Calculated properties

* Ce-alloyed polar Pca2₁ Hf$_{0.5}$Zr$_{0.5}$O$_{2}$ with Ce on 6.25% of cation sites, lattice-matched to the polar phase's (001) plane under +3% biaxial strain, own minimum-energy orientation, cation disorder from a single Hf$_{15}$Zr$_{15}$Ce$_{2}$O$_{64}$ SQS: r²SCAN+rVV10 mean net Bader charge of Ce 2.42 e, mean net Bader charge of Hf 2.73 e, mean net Bader charge of Zr 2.69 e, mean net Bader charge of O -1.35 e